First-principles data

When LuPbH (space group P-6m2) is calculated with DFT-r2SCAN, the ρλ figure of merit along the worst transport axis is 76.5 ×10⁻¹⁶ Ω m².

We ran r2SCAN+rVV10 on YZrSb (space group I4/mmm) and found that its plasma frequency is 3.26 eV, its v_F,rms is 3.27 ×10⁵ m/s, its ρλ is 17.5 ×10⁻¹⁶ Ω m², its minimum plasma frequency is 2.52 eV, its largest intraband plasma frequency is 3.58 eV and its ρλ product along the best axis is 14.8 ×10⁻¹⁶ Ω m².

When Ru₄Al₃Ge (space group Pmmm) is calculated with DFT-r2SCAN, the germanium electric field gradient (V_zz) is -2.65 ×10²¹ V/m², the EFG asymmetry (Ge) is 0.61, the absolute value of the nuclear quadrupole coupling constant of germanium is 12.5 MHz and the max. NQR freq. (Ge) is 2.03 MHz.

When C₄H₇N₃O (space group P2₁/c) is calculated with r2SCAN+rVV10, the m_h* along [101] is 4.5 mₑ, the effective mass of holes in the b direction is 11 mₑ and the hole effective mass at 13° from [10−1] is 23 mₑ.

When Au₉Sn (space group C2/m) is calculated with DFT-r2SCAN, the ρλ figure of merit along the worst transport axis is 13.5 ×10⁻¹⁶ Ω m².

When AuSnP₂ (space group C2/m) is calculated with DFT-r2SCAN, the plasma frequency is 5.97 eV, the v_F,rms is 11.0 ×10⁵ m/s, the ρλ is 15.7 ×10⁻¹⁶ Ω m², the minimum plasma frequency is 4.46 eV, the largest intraband plasma frequency is 7.18 eV and the ρλ product along the best axis is 11.0 ×10⁻¹⁶ Ω m².

When KLaTiO4 (space group P4/nmm) is calculated with DFT-r2SCAN, the mean Bader atomic volume of potassium is 18.5 Å3, the mean Bader atomic volume of lanthanum is 17.8 Å3, the mean Bader atomic volume of titanium is 7.1 Å3 and the mean Bader atomic volume of oxygen is 14.0 Å3.

We ran DFT-HSE06 on NaAlF5 (space group C2/c) and found that its theoretical band gap E_g is 0.70 eV.

When Ba₂Rh₂Ga₃ (space group C2/m) is calculated with DFT-r2SCAN, the interband contribution to ε_2 at 3 eV is 12 and the interband contribution to ε_2 at 5 eV is 5.2.

When C₁₃H₁₁N₃O₇ (space group P2₁) is calculated with r2SCAN+rVV10 shifted to the HSE06 gap, the refractive index at 589 nm in a direction 15° from the a axis is 1.64, the n_b(589 nm) is 1.93 and the refractive index (589 nm, 20° from c) is 1.99.

We ran DFT-r2SCAN on Ti₄Fe₂As₃ (space group Amm2) and found that its volume per atom is 14.6 Å^3/atom.

We ran DFT-r2SCAN on MgCoIrGa (space group F-43m) and found that its Ga 4p PDOS per atom integrated over occupied states is 2.7 and its DOS-weighted average of E − E_F over occupied Ga 4p states is -3.90 eV.

We ran DFT-r2SCAN on Zr₂Ru₅B₂P (space group P4/mbm) and found that its absolute value of the nuclear quadrupole coupling constant of boron is 0.078 MHz, its max. NQR freq. (B) is 0.039 MHz, its phosphorus electric field gradient (V_zz) is 3.57 ×10²¹ V/m² and its EFG asymmetry (P) is 0.00.

We ran r2SCAN+U on CaVSi₂O₇ (space group C2) and found that its absolute value of the nuclear quadrupole coupling constant of vanadium is 5.13 MHz, its max. NQR freq. (V) is 1.10 MHz, its silicon electric field gradient (V_zz) is -3.13 ×10²¹ V/m² and its EFG asymmetry (Si) is 0.45.

We ran DFT-HSE06 on La₂Bi₂O₇ (space group Fd-3m) and found that its theoretical band gap including spin-orbit coupling is 0.00 eV.

We ran DFT-r2SCAN on Sr₄Au₅Zn₂ (space group P2/m) and found that its mean Bader atomic volume of strontium is 19.6 Å3, its mean Bader atomic volume of gold is 32.7 Å3 and its mean Bader atomic volume of zinc is 22.9 Å3.

When C₁₀H₉ClN₄S (space group P-1) is calculated with r2SCAN+rVV10, the S 3p PDOS per atom integrated over occupied states is 4.4, the centre of gravity of the occupied S 3p states with respect to the top of the valence band is -1.62 eV, the Cl 3p PDOS per atom integrated over occupied states is 5.0 and the centre of gravity of the occupied Cl 3p states with respect to the top of the valence band is -3.69 eV.

We ran DFT-r2SCAN on La₂SnGe (space group P2₁/m) and found that its La 5d partial density of states at the Fermi level per eV per La atom is 1.03, its La 4f partial density of states at the Fermi level per eV per La atom is 0.072, its Sn 5s partial density of states at the Fermi level per eV per Sn atom is 0.010, its Sn 5p partial density of states at the Fermi level per eV per Sn atom is 0.27, its Ge 4s partial density of states at the Fermi level per eV per Ge atom is 0.011 and its Ge 4p partial density of states at the Fermi level per eV per Ge atom is 0.25.

When ZrSe₂ (space group P2₁/m) is calculated with DFT-r2SCAN, the ratio of bulk to shear moduli (K/G) is 2.09, the longitudinal sound velocity v_L is 4.32 km/s, the v_t is 2.33 km/s, the average acoustic velocity is 2.60 km/s, the Debye temperature θ_D is 270 K and the theoretical minimum κ_L is 0.61 W/mK.

We ran r2SCAN+SOC on Ta2Co21B6 (space group Fm-3m) and found that its orbital moment μ_L of Ta for spins parallel to the a axis is -0.009 μ_B.

We ran DFT-r2SCAN on Hf₃Ir₆Si₅ (space group Pmmn) and found that its mean Bader atomic volume of hafnium is 12.6 Å3, its mean Bader atomic volume of iridium is 20.2 Å3 and its mean Bader atomic volume of silicon is 10.6 Å3.

We ran DFT-r2SCAN on Au₂PdIn (space group P4/mmm) and found that its ΔE_f is -0.31 eV per atom.

We ran DFT-r2SCAN on RbRhNp2S4 (space group Cmcm) and found that its ΔE_f is -1.67 eV per atom.

We ran DFT-r2SCAN on Mn₃Pd₃Pt₂ (space group Cmmm) and found that its mean Bader atomic volume of manganese is 10.6 Å3, its mean Bader atomic volume of palladium is 16.0 Å3 and its mean Bader atomic volume of platinum is 19.3 Å3.

We ran DFT-r2SCAN on CsLiThO₃ (space group Cmcm) and found that its ΔE_f is -2.88 eV per atom.

We ran DFT-r2SCAN on Ti₃TaC₄ (space group Cmmm) and found that its bare Drude plasma energy is 5.33 eV, its lowest plasmon energy is 23.22 eV, its solar absorptance of an opaque sample is 52 %, its visible light transmittance of a 10 nm film is 28 %, its width of the hyperbolic region is 0.00 eV and its mean interband ε″ (800–2500 nm) is 7.3.

When Rb₃LiOsO₄ (space group C2/c) is calculated with r2SCAN shifted to the HSE06 gap, the theoretical absorption onset energy minus bandgap is 0.09 eV, the photon energy at which the direct absorption coefficient reaches 10 μm⁻¹ is 4.50 eV, the 589 nm absorption coefficient due to k-conserving transitions is 0.00 per μm and the ideal solar cell efficiency for a 0.5 μm thick absorber with direct absorption only is 5.1 %.

We ran DFT-r2SCAN on PrP3O9 (space group C2221) and found that its C44 is 13.2 GPa, its C55 is 19.9 GPa and its C66 is 29.6 GPa.

We ran DFT-r2SCAN on V₉Cu (space group Cmmm) and found that its reflectance dip wavelength is 440 nm and its reflectance R(λ_dip) is 50 %.

When La₂Co₂Ga₂C (space group C2/m) is calculated with DFT-r2SCAN, the La 5d partial density of states at the Fermi level per eV per La atom is 0.48, the La 4f partial density of states at the Fermi level per eV per La atom is 0.066, the Co 3d partial density of states at the Fermi level per eV per Co atom is 0.54, the Ga 4s partial density of states at the Fermi level per eV per Ga atom is 0.028, the Ga 4p partial density of states at the Fermi level per eV per Ga atom is 0.34 and the C 2p partial density of states at the Fermi level per eV per C atom is 0.16.

When Tl₂AgAsCl₆ (space group I4/m) is calculated with r2SCAN+rVV10, the basal-plane hole effective mass is 0.41 mₑ and the m_h* along c is 1.0 mₑ.

We ran DFT-r2SCAN on BaZnGe (space group P-6m2) and found that its C11 is 100 GPa, its C12 is 28.3 GPa, its C13 is 16.8 GPa, its C33 is 84.1 GPa and its C44 is 26.0 GPa.